DFT results

- InGaZnO4 (P2/m), Ga_Zn–V_In complex, Ga and Zn in ordered rows, defect charge -1, total spin 1/2, In site: mean In–O 2.19 Å (×6), approximate point group Cs: DD-PBE0 on HSE06 geometries summed spin population Σρ(Ga) 0.00 electrons, summed spin population Σρ(In) -0.01 electrons, summed spin population Σρ(O) 1.00 electrons, summed spin population Σρ(Zn) 0.01 electrons